Calculated properties

Within ωB97X-D3(BJ), gaseous Rh(Me-amd)(SiH3)2(CO)2 (Me-amd: N,N'-dimethylacetamidinate) is found to have a μ_tot of 4.46 D.

Within rev-vdW-DF2, gaseous Pr(C5H4SiMe3)3 (C5H4SiMe3 has SMILES C[Si](C)(C)c1cc[cH-]c1) (from the crystal with space group Pbca, 8 formula units per primitive cell) is found to have a total dipole moment μ_tot of 1.23 D and a mean r(Pr–C) of 2.806 Å.

Within ωB97X-D3(BJ), gaseous CrO(BCl2O)Cl3 is found to have a μ_tot of 0.69 D.

Within ωB97X-D3(BJ), gaseous MoH(OSiF(OSiH3)2)Cp2 is found to have a μ_tot of 6.06 D.